Compound	Case	Theory	Mean Ga–N anchoring bond length, pre-kick [angstrom]	Mean Ga–Cl anchoring bond length, pre-kick [angstrom]	q_Bader of the kicked Ga (before the kick) [e]	Average QTAIM charge of the Cl atoms directly bonded to it before the impulse [e]	Average QTAIM charge of the N atoms directly bonded to it before the impulse [e]
GaN(0001) covered with ¾ Cl per top-layer Ga	recoil ejection of Ga from the surface, Ga kicked along the outward surface normal, bonded by 3 Ga-N and 2 Ga-Cl bonds, 2.12 Å beneath the topmost atom, 1.05 nm² supercell, T = 0 K	r2SCAN meta-GGA	1.96	2.63	1.63	-0.59	-1.57